{"formula": "α-quartz SiO₂", "sg": "P3₂21, trigonal", "case": "Mg(Si)–V(O)", "xc": "PBE0", "(+1/0) level relative to the valence band maximum [eV]": 1.71, "(0/-1) level relative to the valence band maximum [eV]": 5.34, "(-1/-2) level relative to the valence band maximum [eV]": 5.67}